{"compound": "Pt2NaS3", "space_group": "#166", "method": "vdW-DF2", "mean atomic volume [Å3/atom]": 22}
{"compound": "Pb2Ag2BrCl5", "space_group": "#8", "method": "hybrid DFT (HSE06)", "E_form [eV per atom]": -0.9}
{"compound": "In4AuNi", "space_group": "#123", "method": "PBEsol+DMFT", "largest local d moment surviving at long times in the paramagnet [Bohr magnetons]": 0.032, "largest instantaneous d-shell magnetic moment [Bohr magnetons]": 0.948, "quasiparticle mass enhancement": 1.074}
{"compound": "CaZn3Bi2N6", "space_group": "P1", "method": "DFT (PBEsol)", "elastic-constant Debye temperature TD [K]": 337.4}
{"compound": "V2NbC", "space_group": "#63", "method": "DFT (PBEsol)", "elastic-constant Debye temperature TD [K]": 664.4}
{"compound": "NiPtCoMn", "space_group": "#47", "method": "optB86b-vdW", "calculated energy band gap [eV]": 0.0}
{"compound": "AlTe", "space_group": "#225", "system": "under uniaxial strain of +0.75% in the [001] direction", "method": "hybrid DFT (HSE06)", "D(E) averaged from about 0.2 eV below to about 0.2 eV above EF [states/eV per atom]": 0.423, "mean Fermi velocity ⟨vF⟩ [10⁵ m/s]": 10.03, "strain energy per atom [meV per atom]": 0.498, "stress along the uniaxial loading direction (positive for tension) [GPa]": 0.655}
{"compound": "NiAs-type SnPt", "space_group": "#194", "method": "SOGGA", "E_form [eV per atom]": -0.6, "measured": "formation enthalpy = -117 kJ/mol, or -0.607 eV/atom (NiAs type, 298 K)"}
{"compound": "ScGeTe3", "space_group": "#162", "system": "lattice fixed to that of ScSiTe3", "method": "PET-OMat-S+D3(BJ) (machine-learned potential)", "lowest optical-branch frequency at the BZ center (negative for an imaginary mode) [1/cm]": 49.24}
{"compound": "Ir2HfSi2", "space_group": "#139", "method": "hybrid DFT (HSE06)", "mean atomic volume [Å3/atom]": 15}
{"compound": "In2Te3", "space_group": "#109", "method": "DFT (r2SCAN)", "lattice constant a [Å]": 8.166, "c [Å]": 12.71, "volumetric mass density [g/cm³]": 4.801, "mean NN distance [Å]": 2.775, "measured": "In2Te3 (F-43m): density = 5.8 g/cm³"}
{"compound": "Li2RbCs3P2", "space_group": "#6", "system": "under uniaxial strain of +3% in the [100] direction", "method": "DFT (PBEsol)", "remark": "doubtful", "direction-averaged optical dielectric constant": 6.463, "isotropically averaged refractive index n(λ → ∞)": 2.542}
{"compound": "ZrPt2S2Se4", "space_group": "C2/m", "method": "BEEF-vdW", "remark": "doubtful: it includes the strain energy of another functional's geometry", "E_form [eV per atom]": -0.6}
{"compound": "Sc2Bi2SrO7", "space_group": "#155", "method": "MACE-MPA-0 (machine-learned potential)", "remark": "without LO-TO splitting", "highest Γ-point phonon frequency [1/cm]": 755}
{"compound": "AlRbSe2", "space_group": "#140", "method": "DFT (PBEsol)", "B0 [GPa]": 25}
{"compound": "GeBiTe2Se", "space_group": "#5", "system": "+1% equibiaxial strain in (001)", "method": "HSE06+D3(BJ)", "lowest optical-branch frequency at the BZ center (negative for an imaginary mode) [1/cm]": 21.51}